Calculated properties

Ti at the Σ3 (112)[1-10] symmetric tilt grain boundary in fcc Ir, one solute atom per 0.72 nm² by PBEsol (remark: the same calculation in r2SCAN missed its lab check) → segregation energy from a substitutional site in bulk Ir (negative if bound) (most stable site) 0.09 eV